DFT results

Calculations on a freestanding sheet of TeP2O6F2 [P-3] (2 monolayers) with PBEsol+D3(BJ) yield a VBM depth below vacuum of 7.33 eV.
With r2SCAN, we obtain for the Pb6Se5 (010) surface [C2/m] (12.6 Å thick) a VBM depth below vacuum of 4.42 eV.